Within r2SCAN+rVV10, amorphous Si$_{0.054}$B$_{0.652}$N$_{0.293}$:H (8 at.% H, mass density 2.475 g cm⁻³) (remark: a learned potential made the glass; this method failed its lab check; its conductivities tend to be low) is found to have a vibrational thermal conductivity at 100 K in the Allen–Feldman model of 0.438 W/(m K), a vibrational thermal conductivity at 150 K in the Allen–Feldman model of 0.744 W/(m K), a vibrational thermal conductivity at 200 K in the Allen–Feldman model of 1.02 W/(m K), a vibrational thermal conductivity at 250 K in the Allen–Feldman model of 1.24 W/(m K), a vibrational thermal conductivity at 400 K in the Allen–Feldman model of 1.68 W/(m K) and a vibrational thermal conductivity at 500 K in the Allen–Feldman model of 1.84 W/(m K). Within r2SCAN+rVV10, amorphous Al84Si16 oxide (remark: a learned potential made the glass; this method failed its lab check; its conductivities tend to be low) is found to have a vibrational thermal conductivity at 600 K in the Allen–Feldman model of 1.68 W/(m K). Within r2SCAN+rVV10, amorphous germanium-silicon-sulfur (48 at.% Ge, 16 at.% Si and 36 at.% S) (remark: a learned potential made the glass; this method failed its lab check; its conductivities tend to be low) is found to have a vibrational thermal conductivity at 600 K in the Allen–Feldman model of 0.299 W/(m K). Within r2SCAN+rVV10, amorphous Si50B25Na25 oxide (remark: a learned potential made the glass; the cells have voids; this method failed its lab check; its conductivities tend to be low) is found to have a vibrational thermal conductivity at 100 K in the Allen–Feldman model of 0.367 W/(m K), a vibrational thermal conductivity at 150 K in the Allen–Feldman model of 0.488 W/(m K), a vibrational thermal conductivity at 200 K in the Allen–Feldman model of 0.572 W/(m K), a vibrational thermal conductivity at 250 K in the Allen–Feldman model of 0.632 W/(m K), a vibrational thermal conductivity at 400 K in the Allen–Feldman model of 0.743 W/(m K) and a vibrational thermal conductivity at 500 K in the Allen–Feldman model of 0.784 W/(m K). amorphous germanium-tellurium-selenium (19 at.% Ge, 47 at.% Te and 34 at.% Se) was studied in r2SCAN+rVV10 (remark: a learned potential made the glass; this method failed its lab check; its conductivities tend to be low), where its vibrational thermal conductivity at 600 K in the Allen–Feldman model equals 0.131 W/(m K). Within r2SCAN+rVV10, amorphous HZO (Hf:Zr = 66:34) (remark: a learned potential made the glass; this method failed its lab check; its conductivities tend to be low) is found to have a vibrational thermal conductivity at 600 K in the Allen–Feldman model of 1.03 W/(m K). Within r2SCAN+rVV10, amorphous germanium-arsenic-sulfur (6 at.% Ge, 15 at.% As and 79 at.% S) (remark: a learned potential made the glass; this method failed its lab check; its conductivities tend to be low) is found to have a vibrational thermal conductivity at 600 K in the Allen–Feldman model of 0.169 W/(m K). Within r2SCAN+rVV10, amorphous La-Ti-O (cation ratio La:Ti = 74:26) (remark: a learned potential made the glass; this method failed its lab check; its conductivities tend to be low) is found to have a vibrational thermal conductivity at 600 K in the Allen–Feldman model of 0.854 W/(m K).